Task: estimate the r2SCAN+rVV10//rev-vdW-DF2 result for CCO adsorbate on Al/Cu-terminated η2-CuAl(001) slab (axes b < c < a) (remark: the same calculation in rev-vdW-DF2 missed its lab check).
Answer: formation energy relative to CH₄(g), H₂O(g) and H₂(g) 3.60 eV

Task: estimate the ωB97M-V/SMD//B3LYP-D4 result for the hydrolytic breaking of the Si-Si bond by aqueous acid (H₃O⁺) in silicon modeled as the cluster SiF₃-SiH₃ (with 3 extra explicit water molecules and 1 M etchant, via an associative route) (remark: this method missed its lab check; the change with temperature is unreliable; probably too high, as the hydronium must stay beside the bond).
Answer: ΔG‡ at 80 °C (maximum rise in G from the reactants or any prior minimum) 181.4 kJ mol⁻¹, per-bond log10 TST rate (rate in s⁻¹) for 1 M etchant at T = 80 °C -14.0, ΔG‡ at 160 °C (maximum rise in G from the reactants or any prior minimum) 198.3 kJ mol⁻¹ and per-bond log10 TST rate (rate in s⁻¹) for 1 M etchant at T = 160 °C -11.0

Task: estimate the PBE0-D3(BJ)/SMD//B3LYP-D4 result for the aqueous In–As oxidation reaction between H₂O₂ and the In(OH)₂(H₂O)–AsH₂ molecular cluster model of InAs (4 additional explicit water molecules, 1 M etchant, stepwise oxidation, alternative to the lowest pathway found) (remark: this method missed its lab check; the metal has fewer neighbors than in many solids, so may react far more easily than its film; the metal may hold too few waters; ωB97M-V's barriers on metals are below measured ones).
Answer: ΔG‡ at 25 °C (maximum rise in G from the reactants or any prior minimum) 115.0 kJ mol⁻¹

Task: estimate the r2SCAN on HSE06 geometries result for Mg on Ga's site next to Sn on Ga's site in beta-Ga2O3 [C2/m] (charge +1, spin 1/2, on the Ga site with 6 O at a mean 2.00 Å and the Ga site with 6 O at a mean 2.00 Å, about C1 symmetry, nucleus: Ga with 4 O at 1.81 to 1.92 Å, 1.92 Å from the atom with the most spin).
Answer: ⁶⁹Ga quadrupole coupling constant 29.8 MHz and Voronoi atomic spin population ρ -0.006 electrons

Q: What does harmonic transition-state theory on rev-vdW-DF2 give for the transfer of one chlorine atom from Al(CH₃)₂Cl* to the surface, leaving Al(CH₃)₂*, on CoAl(110) (Al/Co-terminated, 3.3 preadsorbed PF₃/nm²) (surface cell area 0.91 nm²) (remark: this method missed its lab check on clean surfaces' barriers; the saddle is mainly another motion than the bond's breaking; may be too fast, as any rise to the separated fragments isn't counted)?
A: The log10 of the reactive sticking coefficient at 300 °C, neglecting site blocking by the layer is 0.0.

Task: estimate the HSE06 result for nitrogen vacancy near the Si₃N₄/GaN(11̄00) interface (0.5 Å into GaN from interface 2, local environment 3 Ga + 1 Si) (remark: one site in one model; shallow levels aren't counted; includes a wider rearrangement of the stack).
Answer: lowest-energy charge state with the Fermi level at the GaN valence band edge 3 e and q (E_F at GaN CBM) -1 e

Task: estimate the HSE06 on r2SCAN+rVV10 geometries result for polar Pca2₁ ZrO₂ containing Be on 3.12% of cation sites together with compensating O-site vacancies on 1.56% of O sites ((111) film, equibiaxial strain 0%, one SQS realization (Zr₃₁BeO₆₃), lowest unconstrained path found for polarization switching in 32 f.u.).
Answer: calculated band gap (at the transition state) 5.58 eV

Q: What does HISS give for interstitial H near the interfaces of the Si(001)/SiO₂/ZrO₂ stack (2.7 Å into the amorphous SiO2 from interface 3, the second interface of SiO2 with ZrO2, bonded to 1 O at charge +1, bonded to 1 Si at charge -1, Fermi level at the VBM of Si, against H2 molecules) (remark: one site in one model; not checked against measurements)?
A: The E_form(q = +1) is -0.33 eV and the E_form(q = -1) is 1.55 eV.

Q: What does HSE06 give for a native O interstitial paired with a native O interstitial in cubic Y₂O₃ [Ia3̄] (charge +1, spin 1/2, about C1 symmetry, nucleus: O with 1 O at 1.46 Å and 3 Y at 2.23 to 2.43 Å, part of the defect, 2.72 Å from the atom with the most spin)?
A: The ¹⁷O HFC principal value A_ii (lowest in magnitude) is 0.74 MHz, the oxygen-17 hyperfine interaction tensor eigenvalue with the middle absolute value is 2.36 MHz, the ¹⁷O A-tensor eigenvalue of largest magnitude is 3.82 MHz and the core correction A_1c to the ¹⁷O Fermi-contact hyperfine coupling is 0.52 MHz.

Task: estimate the HSE06 + one-dimensional multiphonon theory result for an Al dopant on a C site in 4H-SiC [P6₃mc] (C_h site, net magnetic moment 1 μB at q = 0 and 0 μB at q = -1, not the lowest-energy form but a metastable one at q = -1) (remark: the same atoms are lower as another defect; from an extrapolated curve; other routes probably dominate; such values missed their lab check badly, and real capture can be far faster).
Answer: σ_p (direct multiphonon, 300 K, q = -1) 6.1e-22 cm², σ_p (direct multiphonon, 150 K, q = -1) 6.1e-22 cm², σ_p (direct multiphonon, 450 K, q = -1) 1.3e-21 cm², C_p (300 K, direct multiphonon capture, defect charge q = -1 before capture) 5.6e-15 cm³/s and activation energy of the hole capture cross section near 300 K for charge state -1 0.03 eV

Q: What does r2SCAN on PBEsol geometries give for randomly placed Ni vacancies in Ni3Al [Pm-3m] (2.9 per 100 lattice sites, or 4% of the Ni sites, begun with parallel moments) (remark: any ferromagnetism of this host is weak, and may not be real; this functional tends to overestimate metals' moments)?
A: The magnetic moment magnitude averaged over atoms is 0.23 μ_B and the maximum absolute atomic magnetic moment is 0.36 μ_B.

Q: What does harmonic transition-state theory on r2SCAN+rVV10//rev-vdW-DF2 give for the reaction SiH4* → SiH3* + H* on Si-terminated NiSi2(111) precovered with 15.6 Si per nm² (1.15 nm² cell) (remark: the same calculation in rev-vdW-DF2 missed its lab check on clean surfaces' barriers)?
A: The base-10 logarithm of the forward reaction rate constant in s⁻¹ at 200 °C is 3.0, the base-10 logarithm of the forward reaction rate constant in s⁻¹ at 300 °C is 4.4, the base-10 logarithm of the forward reaction rate constant in s⁻¹ at 400 °C is 5.5 and the log10 of the reaction probability per gas-surface collision at 300 °C is -7.7.

Task: estimate the r2SCAN result for a F dopant on an O site in ZrSiO₄ [I4₁/amd] (total magnetic moment 1 μB for q = 0 and 0 μB for q = -1, metastable configuration at q = 0) (remark: one charge is never the lowest (negative U); such values missed their lab check).
Answer: E_rel (q = 0, from the q = -1 geometry) 1.71 eV, Huang–Rhys factor in charge state 0, starting from the geometry of charge state -1 36, effective vibrational energy ħΩ of the charge 0 state along the 0/-1 configuration coordinate 43 meV, E_rel (q = -1, from the q = 0 geometry) 1.51 eV, Huang–Rhys factor in charge state -1, starting from the geometry of charge state 0 24 and effective vibrational energy ħΩ of the charge -1 state along the 0/-1 configuration coordinate 57 meV

Task: estimate the transition-state theory with Eckart tunneling on PBE0-D3(BJ)//ωB97X-D3(BJ) result for the gas-phase formation of Ga(CH₃S)F₂ and HF from GaF₃ and CH₃SH by protonolysis (remark: the same calculation in ωB97M-V missed its lab check on rates; overstated, as the saddle lies below the reactants).
Answer: log10 of the high-pressure-limit rate constant (cm³ molecule⁻¹ s⁻¹) at 100 °C -9.4, log10 of the high-pressure-limit rate constant (cm³ molecule⁻¹ s⁻¹) at 200 °C -9.4, log10 of the high-pressure-limit rate constant (cm³ molecule⁻¹ s⁻¹) at 300 °C -9.5 and log10 of the high-pressure-limit rate constant (cm³ molecule⁻¹ s⁻¹) at 400 °C -9.9

Q: What does HSE06//r2SCAN+rVV10 give for the removal of one surface atom as H2O(g) on otherwise bare amorphous HfO₂ slab carrying 15.1 adsorbed HCl per nm² (1.20 nm² surface cell) (remark: not checked against measurements; a rebuilt layer, which a real surface needn't reach; an upper bound; one patch of a glass that a learned potential made)?
A: The E_rem, lowest value among the sites found, any ligands sourced from the surface is 1.24 eV.

Q: What does PBEsol give for a rhenium adatom on gold (100) (remark: the same calculation in r2SCAN+rVV10 missed its lab check on metal adatoms; the adatom is metastable, as it's lower once it enters or rearranges the surface)?
A: The ΔE_ads from the free atom (negative = exothermic) is -4.319 eV.

Q: What does rev-vdW-DF2 give for the band of the scissor of CH2 bonded to C and N (mixed with the antisymmetric deformation of CH3 bonded to C; 2 modes per cell) at the reacting site after the step N-H* + Hf(NEtMe)4 → N-Hf(NEtMe)3* + HNEtMe on Si(100)-2×1 saturated with one NH₂ and one H per dimer (NH₂ groups aligned on one side of the row) (cell area 1.2 nm²) (remark: the product may have lower forms)?
A: The intensity-weighted harmonic frequency ΣI_iω_i/ΣI_i is 1419 cm⁻¹.

Q: What does LAK ΔSCF on r2SCAN geometries give for an N atom (bonded to 6 Ti at 2.13 to 2.14 Å; 3.0 Å from the defect's centre; 3.5 Å into the electrode from the electrode's outer plane that the polarization points away from) at an N vacancy (1.1 Å into the electrode from the electrode's outer plane that the polarization points towards) in a stack of TiN(111)–orthorhombic Hf₀.₅Zr₀.₅O₂–TiN(111) sandwich structure with its oxygen content raised by 5.6 atoms/nm² (remark: atoms' shifts narrowly missed their lab check; one small model of the interface; the oxide has a head-to-head domain wall)?
A: The change in the same atom's N 1s binding energy on introducing the defect is 0.08 eV.

Task: estimate the r2SCAN+rVV10//rev-vdW-DF2 result for the reaction 3 Pt(s) + Al(CH3)3(g) → Pt3Al(s) + 3/4 C(s) + 9/4 CH4(g) (remark: this method missed its lab check, putting depositions too far uphill).
Answer: ΔE_rxn (electronic) -4.21 eV, thermodynamic driving force as ΔG of reaction at 200 °C, each gas at 1 bar -4.54 eV, thermodynamic driving force as ΔG of reaction at 300 °C, each gas at 1 bar -4.61 eV and thermodynamic driving force as ΔG of reaction at 400 °C, each gas at 1 bar -4.67 eV

Task: estimate the BEEF-vdW on rev-vdW-DF2 geometries result for an ordered monolayer of the thiol C12H10S (R-SH → RS* + H*, R = biphenyl-4-yl, H* on a surface anion) on clean rutile TiO₂(110) slab (molecular coverage 2.61 nm⁻², 1 per periodic cell) (remark: not checked against measurements; sensitive to the slab's thickness).
Answer: ΔE_rxn per molecule (vs uncoated surface + gas, negative if favourable) -0.94 eV

Task: estimate the r2SCAN result for diffusion of the Be(Mg)-V(Mg) complex in MgO [Fm3̄m] (path: the lowest for long-range travel, charge -2) (remark: a rival form or path lies close; not checked against measurements).
Answer: lowest eigenvalue of the saddle-point elastic dipole tensor relative to the orientation-averaged ground state (positive for lattice expansion) -3.3 eV, intermediate principal component of the activation elastic dipole, saddle point minus orientation-averaged ground state (positive if it expands the crystal) 2.1 eV and max. principal value of the migration dipole tensor, transition state minus orientational average of the ground state (> 0 for expansion) 15.0 eV

Q: What does r2SCAN+rVV10 on rescaled rev-vdW-DF2 geometries give for Rh in place of one Si atom 4.9 Å below the Ni/Si-terminated NiSi(111) surface (axes b < a < c) (remark: the same calculation in rev-vdW-DF2 missed its lab check on pure metals)?
A: The formation energy of substitutional Rh on the Si site (referenced to the elemental solids) is 1.77 eV.

Task: estimate the HSE06 on r2SCAN+rVV10 geometries result for polar Pca2₁ ZrO₂ containing Lu on 6.25% of cation sites together with compensating O-site vacancies on 1.56% of O sites ((001)-oriented film at -2% epitaxial strain, biaxial, one Zr₃₀Lu₂O₆₃ special quasirandom structure, uniform switching through the t-phase).
Answer: calculated band gap (at the transition state) 5.25 eV

Q: What does RPBE//rev-vdW-DF2 give for H₂O(ads) → OH(ads) + H(ads) on chd-precovered (1.2 nm⁻²) Ru(101̄5) (1.69 nm² cell, chd: 1,3-cyclohexadiene)?
A: The E_TS − E_IS, with the adsorbed reactant as initial state is 0.71 eV and the E_a,rev (from separately adsorbed products) is 1.48 eV.

Task: estimate the HSE06 on r2SCAN geometries result for a Ga atom (bonded to 4 O; 3.66 Å from the defect) at interstitial H (charge -1; as a hydroxyl; nearest metals Zn at 2.4 Å, Ga at 2.4 Å, Zn at 2.4 Å, Zn at 2.6 Å and Ga at 3.2 Å) in amorphous Ga-Zn oxide (Ga:Zn = 1:1) (remark: such values missed their lab check; a learned potential made the glass; metals trap two of the electrons; includes a lasting rearrangement of the glass).
Answer: ⁷¹Ga quadrupole coupling C_Q (eQV_zz/h) -5.6 MHz

Task: estimate the ωB97X-D3(BJ) result for gaseous S(NMe2)2⁺ (doublet, cation of: bis(dimethylamido)sulfur).
Answer: zero-point vibrational energy (ZPVE) 4.548 eV

Q: What does HSE06 give for a Tc dopant on a Si site in low quartz (SiO₂) (charge 0, spin 1/2, about C2 symmetry, nucleus: Tc with 4 O at 1.85 to 1.86 Å, part of the defect and with the most spin) (remark: the ground state is unsure)?
A: The Voronoi atomic spin population ρ is 0.755 electrons, the N_s↑ − N_s↓ in the atom's PAW sphere is 0.001 electrons, the net p-electron spin within the atom's projector augmented-wave sphere is -0.001 electrons and the d-orbital spin population in the atom's PAW sphere is 0.747 electrons.

Q: What does HSE06 give for a Ge dopant on a Si site paired with a C dopant on a Si site in beta-Si₃N₄ (charge +1, spin 1/2, about C1 symmetry, nucleus: Ge with 4 N at 1.80 to 1.90 Å, part of the defect, 3.34 Å from the atom with the most spin) (remark: the isotropic part lacks core polarization)?
A: The isotropic ⁷³Ge hyperfine constant is 1.47 MHz and the b(⁷³Ge) (hyperfine tensor with A∥ = a + 2b) is -0.10 MHz.

Q: What does RPBE give for diffusion of the interstitial H along the (114)[1-10] symmetric tilt grain boundary in C11b MoSi2 (remark: not checked against measurements)?
A: The ΔE_m ([11̄0]) is 0.76 eV, the ΔE_m ([221̄]) is 1.14 eV, the lowest-direction migration energy relative to bulk is 0.40 eV and the migration barrier in the easiest direction minus the bulk's, plus the segregation energy is -0.41 eV.

Q: What does r2SCAN + transition-state theory give for H interstitial in an amorphous In-Ti mixed oxide (In:Ti = 5:1 by moles of metal) (model 5 (155 atoms/cell)) (remark: a learned potential made the glass; the activation energy is too high, to judge by measurements on In-Ga-Zn oxides)?
A: The activation energy of diffusion for the defect in the +1 charge state, 100–400 °C is 1.32 eV and the log10 D_0 (cm²/s), q = +1, 100–400 °C is -0.7.

Q: What does PBE0-D3(BJ)//ωB97X-D3(BJ) give for the gas-phase ion-pair formation e⁻ + BMe2(tBu) → BMe2⁺ + tBu⁻ + e⁻ (remark: not checked against measurements)?
A: The thermochemical threshold E_th(0 K) is 10.05 eV.

Q: What does r2SCAN give for a freestanding [110]-oriented nanowire, 0.79 nm in diameter, of Al₃Zr [I4/mmm] (D023, Al₁₂Zr₄ per 16-atom repeat) (remark: magnetic here, unlike the bulk, perhaps spuriously; another spin state competes)?
A: The Fermi-level DOS per atom is 0.443 states/(eV atom).